First-principles data

Q: What does DFT (PBE) give for a sheet of SnPtSe4 (+1.5% biaxial strain in its plane)?
A: The CBM depth below vacuum is 4.66 eV.

Q: What does mBJ give for Ga2Al2SnO8 in C2/m?
A: The calculated E_gap is 4.46 eV.

Q: What does DFT (PBE) give for Cd2CrO4 in I4/mmm (at 10 GPa)?
A: The DOS near EF (about ±0.2 eV) is 0.310 states/eV per atom, the spin polarisation near the Fermi level is 84.76 % and the highest spin moment of any atom is 1.754 μ_B.

Task: estimate the DFT (PBEsol) result for wurtzite AgBr (remark: doubtful).
Answer: one-third of the trace of the high-frequency dielectric tensor 4.923 and polarization-averaged long-wavelength refractive index 2.219
In the lab, AgBr (Fm-3m) shows an electronic permittivity of 4.6 (table mostly at 300 K) and a refractive index of 2.2 (infrared).

Q: What does DFT (PBE) give for LaYO3 in P3m1?
A: The polycrystalline shear modulus in the Voigt-Reuss-Hill approximation is 30.77 GPa, the aggregate Young's modulus Y (VRH) is 85.07 GPa, the elastic stiffness c11 is 206.1 GPa, the elastic stiffness c12 is 131.1 GPa and the elastic stiffness c13 is 78.97 GPa.

Q: What does MACE-MPA-0 (machine-learned potential) give for K3Sb2Cl9 in P321 (-1.5% biaxial strain in the (0001) plane)?
A: The V/N is 33.8 A^3/atom.

Q: What does DFT (LDA) give for a sheet of ScTeCl (+2% uniaxial strain along a shortest lattice vector, other dimensions held)?
A: The ionization energy is 6.99 eV.

Task: estimate the DFT (LDA) result for Ni3Ag2CuSn2 in Pmm2 (under biaxial strain of +1% in the (001) plane).
Answer: DOS near EF (about ±0.2 eV) 0.494 states/eV per atom, E_strained − E_unstrained 0.593 meV/atom and average in-plane stress (σxx + σyy)/2 (tensile > 0) 0.526 GPa

Q: What does SevenNet-0 (machine-learned potential) give for a 2D slab of GeS (εxx = +1.5%, other strain components zero, x ∥ shortest lattice vector)?
A: The E_strained − E_unstrained is 0.819 meV/atom and the in-plane uniaxial stress (+ tensile, − compressive) is 0.426 N/m.

Q: What does MACE-MPA-0 (machine-learned potential) give for KLaZrBiO6 in F-43m?
A: The formation energy per atom is -2.40 eV/atom.

Task: estimate the DFT (r2SCAN) result for TiHfCN in Cm (-0.75% uniaxial strain along [010]).
Answer: calculated E_gap 0.00 eV

Q: What does PET-OMat-S (machine-learned potential) give for LiMgP in P4/nmm?
A: The formation energy per atom is -0.70 eV/atom.

Q: What does MACE-MPA-0 (machine-learned potential) give for Ba2TiPbO6 in Amm2 (remark: without LO-TO splitting)?
A: The highest Γ-point phonon frequency is 662 cm-1.

Q: What does DFT (PBEsol) give for Rb3NbO8 in I-42m?
A: The calculated direct band gap is 2.770 eV.

Q: What does WC give for ZrCrN2 in P4/mmm?
A: The net spin moment is 0.72 μB/atom.

Q: What does PW91 give for HfCrSb2 in P-3m1 (remark: not the ground state)?
A: The V/N is 23.1 A^3/atom.